DFT results

According to PBEsol, rhombohedral MgCdZn₃S₅ (magnesium cadmium zinc sulfide) [R3m, rhombohedral] (-1% biaxial strain in the (0001) plane) has a lowest optical-branch frequency at the BZ center (negative for an imaginary mode) of 32.25 cm^-1, an average electronic part of the relative permittivity of 5.717, a static refractive index n(0) averaged over directions of 2.391 and a ne − no of 0.003.